Computed values

α-cristobalite SiO2(101) with 4.9 single silanols per nm², Cl atom (in Cl3HHfLaO2; bonded to Hf and La) of the adsorbed product of the step La-O-H* + HfCl4 → La-O-HfCl3* + HCl (earlier: LaCp3 binds at O-H and loses Cp as CpH, then H2O replaces the grafted group's Cp with OH, releasing CpH (twice)), coverage 0.61 per nm² / HSE06 ΔSCF on r2SCAN+rVV10 geometries (remark: not checked against measurements; the product may have lower forms) / Cl 2p3/2 binding energy shift relative to Cl bonded to Hf in gas-phase HfCl4: -1.27 eV